Simulation summary

Q: What does DFT (r2SCAN) give for Na2InCr2S6 in C2/m (remark: the magnetic order is undecided)?
A: The net moment is 0.5 μB per atom.

Task: estimate the r²SCAN+rVV10 result for Cs2HfO3 in Cmcm.
Answer: density 5.44 g/cm³, energy above competing phases 109 meV/atom and cohesive energy 5.45 eV/atom